{"formula": "orthorhombic barium tungsten fluoride BaWF₈", "sg": "Pmmn", "xc": "r²SCAN", "formation enthalpy [eV/atom]": -3.33}
{"formula": "monoclinic bismuth arsenide (BiAs)", "sg": "C2/m", "xc": "r2SCAN+rVV10", "V/N [Å³/atom]": 28.6}
{"formula": "monoclinic strontium calcium silicide Sr₄CaSi₂", "sg": "C2/m", "xc": "PET-OMat, harmonic, on a structure that the potential relaxed and DFT didn't", "lowest Γ-point optical phonon frequency from a machine-learned potential (negative if imaginary) [cm⁻¹]": 14, "maximum phonon frequency at Γ from a machine-learned interatomic potential (no NAC) [cm⁻¹]": 239, "lowest cell-doubling zone-boundary phonon frequency (MLIP, imaginary modes shown as negative) [cm⁻¹]": -12, "frequency of the most unstable phonon mode with a machine-learned interatomic potential (negative, or 0 if all modes are stable) [cm⁻¹]": -12, "phonon ω_max (MLIP) [cm⁻¹]": 252}
{"formula": "monoclinic calcium scandium oxide Ca₂Sc₂O₅", "sg": "P2₁/m", "xc": "r²SCAN", "V/N [Å³/atom]": 12.3}
{"formula": "monoclinic hafnium ruthenium tantalum oxide HfRuTaO₇", "sg": "P2₁/c", "xc": "r2SCAN+rVV10", "computed Eg [eV]": 0.55}
{"formula": "orthorhombic titanium sesquioxide (Ti₂O₃)", "sg": "Immm", "xc": "r2SCAN+U", "spin-spiral energy gain over the lowest collinear state [meV per magnetic atom]": 0.0, "spin-spiral twist rate q [° per nm]": 0, "departure from collinearity between the closest mutually rotated neighbouring moments in the spiral [degrees]": 0.00}
{"formula": "Co3Cu5", "sg": "P4/mmm", "case": "double counting: fixed, bands: pbesol, kelvin: 600", "xc": "PBEsol+DMFT at 600 K with a fixed double counting, paramagnetic", "DMFT gap in the paramagnetic phase [eV]": 0.0, "DMFT mass enhancement": 2.15, "Sommerfeld parameter γ per f.u. in dynamical mean-field theory (DMFT) [mJ/(mol K²)]": 46.4, "maximum persistent local moment μ_loc (one Cartesian component, paramagnetic DMFT) [μB]": 0.86, "highest DMFT-calculated instantaneous local moment along the quantization axis [μB]": 1.62}
{"formula": "K3LiGe2Si2", "sg": "Pnma", "xc": "r²SCAN", "formation enthalpy [eV/atom]": -0.25}